At the SevenNet-0 (machine-learned potential) level, K2ReICl5 (space group I4mm) shows an average volume per atom of 32 Å^3/atom.

At the r²SCAN level, Sr7CaIn2Bi2 (space group Fmm2) shows an average volume per atom of 40 Å^3/atom.

According to SevenNet-l3i5 (machine-learned potential), AgFeAs (space group P4/nmm) (remark: doubtful: it relaxed to a cell whose proportions differ from the given one's by over 8%) has an average volume per atom of 16 Å^3/atom.

According to PBE, BaSrBi5Sb (space group P4/mmm) has an average volume per atom of 33 Å^3/atom.

According to LDA, Sc2AlIn2GaN6 (space group C2) has an average volume per atom of 11 Å^3/atom.

At the PET-OMat-S (machine-learned potential) level, Mg2CdZn2S5 (space group R3m) shows an average volume per atom of 23 Å^3/atom.

According to PBE+D3(BJ), NbMo3Te8 (space group Pm) has an average volume per atom of 24 Å^3/atom.

At the PET-OMat-S (machine-learned potential) level, Zr2Co2BiSb (space group P-4m2) shows an average volume per atom of 20 Å^3/atom.